The (10-11) surface plane of LaMoN3 (R-3, rhombohedral) was studied in DFT (r2SCAN), where its surface energy σ equals 0.69 J m⁻². Within DFT (r2SCAN), the (10-10) surface plane of Al2Fe4O9 (P-3c1, trigonal) is found to have a surface energy σ of 1.59 J m⁻². The (010) surface of K3LiGe4 (Pnma) was studied in DFT (r2SCAN), where its surface energy σ equals 0.35 J m⁻². The (101) surface plane of HfN3Ta (Pnma, orthorhombic) was studied in DFT (r2SCAN), where its surface energy σ equals 2.02 J m⁻². Within DFT (r2SCAN), the (010) surface plane of CuNiRuZn3 (Amm2, orthorhombic) (ISPIN = 1) is found to have a surface energy σ of 1.81 J m⁻². The (001) surface plane of Se2SnSr (P4/mmm, tetragonal) was studied in r²SCAN+rVV10, where its surface energy σ equals 0.52 J m⁻². Within DFT (r2SCAN), the (10-11) surface plane of zirconium oxysulfide (P-62m, hexagonal) (remark: perhaps lowered by a distortion) is found to have a surface energy σ of 0.25 J m⁻². Within DFT (r2SCAN), the (101) surface plane of BaTe4Y2 (Pnma, orthorhombic) is found to have a surface energy σ of 0.57 J m⁻². Within DFT (r2SCAN), the (111) surface of ScIrZnGa (F-43m) (remark: perhaps lowered by a distortion) is found to have a surface energy σ of 1.21 J m⁻². Within DFT (r2SCAN), the (101) surface plane of Ba8O27Ta9 (P4/mmm, tetragonal) is found to have a surface energy σ of 1.27 J m⁻². The (10-10) surface of Re2FeB (P63/mmc) was studied in DFT (r2SCAN), where its surface energy σ equals 2.00 J m⁻². The (11-20) surface plane of alpha-nickel(II) sulfide was studied in DFT (r2SCAN), where its surface energy σ equals 0.98 J m⁻².